First-principles data

compound	symmetry	case	functional	remark	mean electron effective mass [m_e]	observed
triclinic C₂H₈ClN₅O	P1̄	-	r²SCAN+D3(BJ)	doubtful: the result may have an error that comes from the set-up or the analysis	4.63	-
hexagonal SnZnSe₂	P6₃mc	-	rev-vdW-DF2	doubtful	0.18	-
monoclinic Ge₂SeTe	P2₁/m	-	r²SCAN+rVV10	-	0.22	-
CsCrTe2	R3m	+1% biaxial strain in the (0001) plane	AK13	-	0.55	-
scheelite-type lutetium orthovanadate	I4₁/a	biaxially strained by +1.6% in the (001) plane	mTASK	-	2.46	-
tetragonal strontium tungstate	-	uniaxially strained by -1.5% along [110]	r2SCAN	-	3.08	-
triclinic C₄I₄S₃	P1̄	-	LDA	doubtful	0.85	-
monoclinic SnWO₅	C2	uniaxially strained by +1% along [010]	PBEsol	-	1.23	-
Li2HgGeS2Se2	Fmm2	+2% biaxial strain in the (001) plane	HSE06	-	0.19	-
orthorhombic Mg₂VO₃	Immm	-	PBEsol	-	0.39	-
akimotoite (MgSiO3)	R-3	-	r2SCAN	-	0.40	-
trigonal SnPtS₄	P3m1	biaxially strained by -2% in the (0001) plane	LDA	-	0.52	-
tetragonal CSe₂ (carbon diselenide)	P4₂/mnm	[110]–[001] shear strain: +1.5%	rVV10	doubtful	0.82	-
orthorhombic B₆NP₅	Pmm2	+3% (001) biaxial strain, out-of-plane dimension fixed	PBEsol	-	0.43	-
keatite (silica)	-	uniaxially strained by -3% along [110]	r2SCAN	-	0.53	SiO2 (amorphous): electron mass = 0.5 m_e (film, tunnelling effective mass, thermally grown thin oxide, Fowler-Nordheim tunnelling)
trigonal Ge₃Cl₂Br₄	P3̄m1	biaxially strained by +3.6% in the (0001) plane	rev-vdW-DF2	-	0.47	-
orthorhombic Cs₄Au₂AsP	Amm2	-	PBEsol	-	0.38	-
tetragonal Ac₂CrAlO₆	P4/mmm	-	r²SCAN+rVV10	not the ground state	0.73	-
AgGaS2	P3m1	-	HISS	doubtful: the cells may differ in a second way, such as a distortion that only some of them made, so their differences needn't come from the stated change	0.35	-
Na2AlGaSSe3	P1	-	r2SCAN	-	0.27	-
monoclinic In₃Ga₄AlN₈	Pm	-	PBEsol	-	0.11	-
monoclinic C₂₄H₁₄N₂O₂Se₂	P2₁/c	-	rVV10	doubtful: two programs disagree under rVV10	3.67	-
hexagonal strontium nickelate	P6₃/mmc	biaxially strained by +2.4% in the (112̄0) plane	r2SCAN	doubtful	1.45	-
Li8ZrSnO8	Amm2	-	MS0	-	0.72	-
monoclinic Cs₃Au₂I	C2/m	ordered, space group C2/m	r2SCAN	doubtful	0.98	-
GeAt2	P63mc	-	r²SCAN+rVV10	-	0.18	-
tetragonal K₃In₂Br₅	I4/mmm	-	rSCAN	-	0.36	-
orthorhombic MgHgTe₂	Pmn2₁	uniaxially strained by +1.5% along [010]	PBEsol	-	0.07	-
CdAs2	I4122	-	PBEsol	doubtful: the gap is so narrow that the bands may be inverted	0.20	electron mass = 0.2 m_e
monoclinic SnSi₄O₉	C2	-	MGGAC	doubtful	1.36	-
orthorhombic SnH₃BrClF	Pnma	-	r²SCAN+D3(BJ)	doubtful: the result may have an error that comes from the set-up or the analysis	2.91	-
Na2ZnSiSe4	I-4	at 6 GPa	MS2	-	0.23	-